compound, theory, remark, result
amorphous (SiO2)0.907(Al2O3)0.093, a learned potential, -, mass density (ρ) 2.255 g/cm^3; number of atoms per unit volume 67.631 atoms/nm³; mean coordination number (CN) of cations 4.010
amorphous Ge32Sb27Te41, r2SCAN+rVV10, a learned potential made the glass, mass density (ρ) 5.66 g/cm^3
amorphous (In2O3)0.624(WO3)0.291(Al2O3)0.085, r2SCAN+rVV10, a learned potential made the glass, mass density (ρ) 6.62 g/cm^3
amorphous (SiO2)0.64(SrO)0.36, r2SCAN+rVV10, a learned potential made the glass, mass density (ρ) 3.297 g/cm^3; Young's modulus (Y) 62.711 GPa; cation coordination number (mean) 5.089; mean bond length 2.117 Å; formation energy E_f -3.135 eV atom⁻¹